HSE06 (partly with r2SCAN force constants) + T-matrix run on AlN, substitutional chromium impurity at the aluminum site, uncharged, 3 unpaired e⁻ (remark: not checked against measurements; leaves out scattering by the defect's spin or reorientation; from a small supercell, whose images affect the defect strongly; the force constants are rough) finished: lowest phonon scattering resonance frequency (sharp or broad) from phase-shift analysis = 4.5 THz
HSE06 (partly with r2SCAN force constants) + T-matrix run on 4H-SiC, substitutional copper impurity at the carbon site, polytype 4H, quasicubic carbon lattice site, charge-neutral with 3 unpaired electrons (remark: not checked against measurements; leaves out scattering by the defect's spin or reorientation; from a small supercell, whose images affect the defect strongly) finished: lowest phonon scattering resonance frequency (sharp or broad) from phase-shift analysis = 3.9 THz